Calculated properties

Within DFT (PBEsol), CdScMg₂ in I4/mmm is found to have a ΔHf of -0.2 eV atom⁻¹.
Within MACE-MPA-0+D3(BJ) (machine-learned potential), AlTlAgCuS₄ in I4̄ is found to have a ΔHf of -0.5 eV atom⁻¹.
FeCrV in P4/nmm was studied in r2SCAN meta-GGA (remark: doubtful: it includes the strain energy of another functional's geometry), where its ΔHf equals 0.0 eV atom⁻¹.
Bi₂Pd₂TeSe in P2₁ was studied in PET-MAD-S 1.6 (machine-learned potential), where its ΔHf equals -0.4 eV atom⁻¹.
AlGa₂InN₂P₂ in Pm was studied in r2SCAN meta-GGA, where its ΔHf equals -0.4 eV atom⁻¹.
Within r2SCAN+rVV10, Ta₃ZrMg₅ in Imm2 (remark: doubtful: it includes the strain energy of another functional's geometry) is found to have a ΔHf of 0.1 eV atom⁻¹.
In₃PtY₄ in P4/mmm was studied in HSE06 hybrid DFT (remark: doubtful: it includes the strain energy of another functional's geometry), where its ΔHf equals -0.8 eV atom⁻¹.
Ge₂Bi₃SbTe₈ in Pm was studied in MACE-MPA-0 (machine-learned potential) (remark: doubtful: it includes the strain energy of another functional's geometry), where its ΔHf equals -0.2 eV atom⁻¹.
Pb₅SnSeS₅ in Pm was studied in DFT (PBEsol), where its ΔHf equals -0.5 eV atom⁻¹.
Within DFT-LDA, WNb₂S₄Se₂ in Cm (remark: doubtful: it includes the strain energy of another functional's geometry) is found to have a ΔHf of -1.0 eV atom⁻¹.
CdAg₂SiSSe₃ in Cm was studied in PET-OMat-S (machine-learned potential), where its ΔHf equals -0.4 eV atom⁻¹.
Within DFT (PBEsol), NbVO₄ in I4₁/a is found to have a ΔHf of -2.5 eV atom⁻¹.
Within DFT (PBEsol), Pt₂MgSi₂ in C2/m is found to have a ΔHf of -0.7 eV atom⁻¹.
Within HSE06 hybrid DFT, PdSc₂ in Fd3̄m (remark: doubtful: it includes the strain energy of another functional's geometry) is found to have a ΔHf of -0.8 eV atom⁻¹.
Fe₄NbB₂ in Cmmm was studied in HSE06 hybrid DFT (remark: doubtful: it includes the strain energy of another functional's geometry), where its ΔHf equals 0.6 eV atom⁻¹.
Ti2TaNbAl12 in P4/mmm was studied in DFT-LDA, where its ΔHf equals -0.4 eV atom⁻¹.
AlZn₂NaSeS₃ in Cm was studied in PET-MAD-S 1.6 (machine-learned potential), where its ΔHf equals -1.1 eV atom⁻¹.
Within rev-vdW-DF2, Nb₉TeSe₅ in Fmm2 is found to have a ΔHf of -0.6 eV atom⁻¹.
LaKSSe in R3m was studied in DFT-LDA (remark: doubtful: it includes the strain energy of another functional's geometry), where its ΔHf equals -1.9 eV atom⁻¹.
MoVSi₄ in Cmme was studied in DFT (PBEsol), where its ΔHf equals -0.6 eV atom⁻¹.
A two-dimensional crystal of Zr₂HfSe₂Te₄ in Cm (1 layer) was studied in r2SCAN meta-GGA (remark: doubtful: it includes the strain energy of another functional's geometry), where its ΔHf equals -1.2 eV atom⁻¹.
Within SevenNet-0 (machine-learned potential), Bi₃AgO₄Br₂ in Amm2 is found to have a ΔHf of -1.1 eV atom⁻¹.
InMg₂SbO₆ in R3 was studied in r2SCAN meta-GGA, where its ΔHf equals -2.2 eV atom⁻¹.
Within HSE06 hybrid DFT, Pd₆Te₅S in R32 is found to have a ΔHf of -0.4 eV atom⁻¹.
Within DFT-LDA, Ni₄CoRh₄ in I4/mmm (remark: doubtful: it includes the strain energy of another functional's geometry) is found to have a ΔHf of 0.1 eV atom⁻¹.
CrBa₂F₆ in Cmce was studied in r2SCAN meta-GGA, where its ΔHf equals -3.7 eV atom⁻¹.
GaInSe₃ in Cc was studied in HSE06 hybrid DFT, where its ΔHf equals -0.7 eV atom⁻¹.
Within HSE06 hybrid DFT, RuMgO₄ in P2/c (remark: doubtful: it includes the strain energy of another functional's geometry) is found to have a ΔHf of -1.3 eV atom⁻¹.
RhCo₃As₄P₄ in P1 was studied in r2SCAN meta-GGA, where its ΔHf equals -0.5 eV atom⁻¹.
Within HSE06 hybrid DFT, MoPt4 in I4/m (remark: doubtful: it includes the strain energy of another functional's geometry) is found to have a ΔHf of -0.3 eV atom⁻¹.
A two-dimensional crystal of Ti₂STe₃ in Pm (1 layer) was studied in rMS-RPBEl (remark: doubtful: it includes the strain energy of another functional's geometry), where its ΔHf equals -0.9 eV atom⁻¹.
Within r2SCAN+D3(BJ), WMoTa₂S₈ in Pmm2 is found to have a ΔHf of -1.1 eV atom⁻¹.